DFT results

[r2SCAN molecular dynamics] disilicon dinitride oxide (Si2N2O), recoiling N atom, sinoite structure, axes c < b < a, PKA bonded to 3 Si, 200-atom supercell, 0 K, recoil about 3° off [010] and 26° from the nearest bond direction, impact parameter 0.6 Å to the N atom 2.8 Å ahead, single trajectory at 27.1 eV PKA energy: ΔE_pot at 292.87 fs (relative to the pristine crystal) = 13.71 eV
[RPBE on r2SCAN geometries] aluminum arsenide (AlAs) (No. 216), recoiling As atom, single 13.1 eV recoil event, 4 Al nearest neighbours, 144-atom supercell at 0 K, initial velocity ~3° from [100] and 52° from the vector to one of those neighbours, aimed to miss the Al atom 4.3 Å ahead by 1.9 Å (remark: not checked against measurements): excess potential energy ΔE_pot over the pristine lattice at the trajectory's highest-energy snapshot = 10.58 eV
[RPBE on r2SCAN geometries] GaN (P63mc), recoiling Ga atom, wurtzite structure, bonded to 4 N, 192-atom cell at 0 K, kicked about 3° off [000-1], 69° from pointing at a bonded neighbour, on a line that passes 0.2 Å from the N atom 3.2 Å ahead, one trajectory after a recoil of 51.4 eV (remark: not checked against measurements): excess potential energy ΔE_pot over the pristine lattice at the trajectory's highest-energy snapshot = 39.78 eV
[HSE06 on r2SCAN geometries] InGaAs2, recoiling As atom, CuAu-ordered zinc blende, PKA bonded to 2 Ga and 2 In, 144-atom supercell, 0 K, recoil along [1 -0.47 -0.69], 56° from the nearest bond direction, impact parameter 1.2 Å to the In atom 4.8 Å ahead, single trajectory at E_PKA = 13.1 eV (remark: not checked against measurements): excess potential energy ΔE_pot over the pristine lattice at the trajectory's highest-energy snapshot = 10.49 eV